- atomic H adsorbed on Si-terminated C54-TiSi2(111) precovered with 17.6 Ti per nm², 1.36 nm² cell: rev-vdW-DF2 (remark: the program warned about an electronic state) minimum adsorbate–surface H–Ti distance 1.94 Å
- SiH$_4$ on the bare (110) surface of rutile TiO$_2$, 0.87 intact molecules per nm²: r2SCAN+rVV10 (remark: at best metastable, as a reacted form is lower in r2SCAN+rVV10) shortest H-Ti bond length between adsorbate and surface 2.39 Å, largest change in Si–H bond distance upon adsorption 0.014 Å
- SiHMe3 adsorbed on bare TiN(100), coverage 0.86 per nm², intact: vdW-DF2 shortest H-Ti bond length between adsorbate and surface 2.15 Å